We ran r2SCAN on RbCdP7 [P-3] and found that its volume is 28 Å³ per atom.
We ran r2SCAN+rVV10 on K$_{2}$CrBr$_{4}$ [P4/mmm, no. 123] and found that its volume is 33 Å³ per atom.
When PtBe [Pnma] is calculated with r2SCAN, the volume is 12 Å³ per atom.
We ran r2SCAN+U on K$_{2}$ScCrO$_{4}$ [R$\bar{3}$m, no. 166] and found that its volume is 13 Å³ per atom.